Calculated properties

- ordered SnS1.25Se0.75 (space group Pm, #6), ordering with Pm symmetry, 50% of pairs unlike: DFT (LDA) hole mass (harmonic mean over directions) 0.619 m_e
- GaAl3N2P2 (space group Pm): DFT (PBE) hole mass (harmonic mean over directions) 0.437 m_e, shear modulus (Hill average) 66.61 GPa, Young's modulus (Hill average) 168.5 GPa, Poisson's ratio (Hill average) 0.265, Vickers hardness (empirical estimate) 10.06 GPa
- HfSi2N4 (space group R3m, #160), under biaxial strain of -3% in the (11-20) plane: DFT (PBE) hole mass (harmonic mean over directions) 1.030 m_e
- AlB3N4 (space group Imm2, #44), at 3 gigapascals: PBE+D3(BJ) (remark: doubtful) hole mass (harmonic mean over directions) 1.165 m_e